DFT results

At the r²SCAN level, an O atom (bonded to 1 In, 2 Ga and 1 Zn; 3.30 Å from the defect) at interstitial H (charge -1; as a hydroxyl; nearest metals Ga at 2.5 Å, Ga at 2.6 Å, Ga at 2.9 Å, Ga at 3.0 Å and Zn at 3.2 Å) in amorphous indium gallium zinc oxide with an atomic ratio of In:Ga:Zn = 1:2:1 (remark: such values missed their lab check; a learned potential made the glass; metals trap two of the electrons, and in HSE06 such forms are almost never as stable as charge +1) shows a quadrupole coupling C_Q of ¹⁷O of 3.04 MHz and a field-gradient asymmetry η of 0.85.

At the rev-vdW-DF2 level, the reaction Ni(Me-amd)* + O* → Ni* + CH3NC(CH3)(O)NCH3* on Ni(111) (Me-amd: N,N'-dimethylacetamidinate) (remark: this method puts whole depositions too far uphill) shows a reaction energy (each species adsorbed separately) of 1.47 eV.

At the rev-vdW-DF2 level, the dissociation of adsorbed CFO into adsorbed CF and O on Co(0001) (remark: not checked against measurements) shows a reaction energy (each species adsorbed separately) of -0.60 eV.

At the rev-vdW-DF2 level, the dissociation step *CH$_{2}$CH → *CH$_{2}$ + *CH on the (100) facet of TiN terminated by both N and Ti (remark: this method missed its lab check) shows an activation barrier from the adsorbed reactant of 2.22 eV.